With PET-OMat-S (machine-learned potential), we obtain for Ti₂AgAl in P4/mmm, no. 123 a c44 of 77.69 GPa, a Poisson's ratio (Voigt–Reuss–Hill average) of 0.298, an isotropic aggregate VP of 5.489 km s⁻¹, a polycrystalline shear wave velocity of 2.944 km s⁻¹ and a θD from elastic constants of 383.4 K.
With PBE, we obtain for Pb₂ZrSnO₆ in R3m, no. 160 a volume of 14.7 Å^3/atom.